Calculated properties

With harmonic transition-state theory on optB88-vdW//rev-vdW-DF2, we obtain for the reaction Rh(EtCp)(chd)* → Rh(cyclo[CH2CHCHCHCHCH])(EtCp)* + H* on Rh(111) (chd: 1,3-cyclohexadiene) (remark: the same calculation in rev-vdW-DF2 missed its lab check on barriers) a log10 of the forward rate constant in s⁻¹ (200 °C) of 6.1, a log10 of the forward rate constant in s⁻¹ (300 °C) of 7.3, a log10 of the forward rate constant in s⁻¹ (400 °C) of 8.2, a log10 of the backward rate constant in s⁻¹ (300 °C, per site at unit coverages) of -11.7 and a log10 of the reaction probability per collision from the gas (300 °C) of 0.0. Calculations on BHBr* → BH* + Br* on Mo(321) with harmonic transition-state theory on rev-vdW-DF2 (remark: this method missed its lab check on barriers) yield a log10 of the forward rate constant in s⁻¹ (200 °C) of 11.5, a log10 of the forward rate constant in s⁻¹ (300 °C) of 11.6, a log10 of the forward rate constant in s⁻¹ (400 °C) of 11.8 and a log10 of the backward rate constant in s⁻¹ (300 °C, per site at unit coverages) of -2.8. With harmonic transition-state theory on optB88-vdW//rev-vdW-DF2, we obtain for the Langmuir–Hinshelwood step cyclo[C(CCH3)CHCH(O)CHCH](a) + O(a) → cyclo[C(CCH2)CHCH(O)CHCH](a) + OH(a) over Ru(10-11) (remark: the same calculation in rev-vdW-DF2 missed its lab check on barriers) a log10 of the forward rate constant in s⁻¹ (200 °C, per site at unit coverages) of -1.4, a log10 of the forward rate constant in s⁻¹ (300 °C, per site at unit coverages) of 1.0, a log10 of the forward rate constant in s⁻¹ (400 °C, per site at unit coverages) of 2.7 and a log10 of the backward rate constant in s⁻¹ (300 °C, per site at unit coverages) of 3.9. Calculations on the decomposition of adsorbed MoCl4 to adsorbed MoCl3 and adsorbed Cl on the silicon-terminated (10-11) face of hexagonal MoSi2 with harmonic transition-state theory on optB88-vdW//rev-vdW-DF2 (remark: the same calculation in rev-vdW-DF2 missed its lab check on barriers; the surface itself rearranges; the barrier may be too low, as DFT didn't follow the whole path) yield a log10 of the forward rate constant in s⁻¹ (200 °C) of 12.3, a log10 of the forward rate constant in s⁻¹ (300 °C) of 12.3, a log10 of the forward rate constant in s⁻¹ (400 °C) of 12.3, a log10 of the backward rate constant in s⁻¹ (300 °C, per site at unit coverages) of 3.1 and a log10 of the reaction probability per collision from the gas (300 °C) of 0.0. Calculations on the reaction Mo((CH3)3CNH)((CH3)3CN)(NH)* → Mo((CH3)3CNH2)((CH3)3CN)N* on Mo/N-terminated β-Mo2N(001) with harmonic transition-state theory on optB88-vdW//rev-vdW-DF2 (remark: the same calculation in rev-vdW-DF2 missed its lab check on barriers) yield a log10 of the forward rate constant in s⁻¹ (200 °C) of -8.0, a log10 of the forward rate constant in s⁻¹ (300 °C) of -4.3, a log10 of the forward rate constant in s⁻¹ (400 °C) of -1.7 and a log10 of the backward rate constant in s⁻¹ (300 °C) of 1.7. Calculations on BN_ads → B_ads + N_ads on IrAl(110), Al/Ir-terminated with harmonic transition-state theory on optB88-vdW//rev-vdW-DF2 (remark: the same calculation in rev-vdW-DF2 missed its lab check on barriers) yield a log10 of the forward rate constant in s⁻¹ (200 °C) of -4.1, a log10 of the forward rate constant in s⁻¹ (300 °C) of -1.1, a log10 of the forward rate constant in s⁻¹ (400 °C) of 1.0 and a log10 of the backward rate constant in s⁻¹ (300 °C, per site at unit coverages) of 4.4. With harmonic transition-state theory on optB88-vdW//rev-vdW-DF2, we obtain for the H-elimination step cyclo[CH(O)CHCHCHCHCH]* → cyclo[CCHCH(O)CHCHCH]* + H* on an Ir(111) slab (remark: the same calculation in rev-vdW-DF2 missed its lab check on barriers) a log10 of the forward rate constant in s⁻¹ (200 °C) of 3.4, a log10 of the forward rate constant in s⁻¹ (300 °C) of 5.2, a log10 of the forward rate constant in s⁻¹ (400 °C) of 6.4 and a log10 of the backward rate constant in s⁻¹ (300 °C, per site at unit coverages) of 8.8. With harmonic transition-state theory on rev-vdW-DF2, we obtain for the reaction vtms* → Si(CH3)2(CHCH2)* + CH3* on Cu(111) (vtms: vinyltrimethylsilane, SiC5H12) (remark: this method missed its lab check on barriers) a log10 of the forward rate constant in s⁻¹ (200 °C) of -2.9, a log10 of the forward rate constant in s⁻¹ (300 °C) of -0.3, a log10 of the forward rate constant in s⁻¹ (400 °C) of 1.5, a log10 of the backward rate constant in s⁻¹ (300 °C, per site at unit coverages) of 2.6 and a log10 of the reaction probability per collision from the gas (300 °C) of -12.8. Calculations on dissociation of adsorbed SiClCH3 into SiCH3* and Cl* on Si-terminated C54 TiSi2(111) with harmonic transition-state theory on optB88-vdW//rev-vdW-DF2 (remark: the same calculation in rev-vdW-DF2 missed its lab check on barriers) yield a log10 of the forward rate constant in s⁻¹ (200 °C) of 8.1, a log10 of the forward rate constant in s⁻¹ (300 °C) of 8.9, a log10 of the forward rate constant in s⁻¹ (400 °C) of 9.5 and a log10 of the backward rate constant in s⁻¹ (300 °C, per site at unit coverages) of 10.5. Calculations on the step NiCl2* + Si* → NiCl* + SiCl* on the Ni-terminated δ-Ni2Si(100) surface (axis setting b < a < c) with harmonic transition-state theory on rev-vdW-DF2 (remark: this method missed its lab check on barriers; the surface itself rearranges; the saddle is only one stage's, and another may be higher; DFT didn't follow the whole path) yield a log10 of the forward rate constant in s⁻¹ (200 °C, per site at unit coverages) of 10.1, a log10 of the forward rate constant in s⁻¹ (300 °C, per site at unit coverages) of 10.5 and a log10 of the forward rate constant in s⁻¹ (400 °C, per site at unit coverages) of 10.8.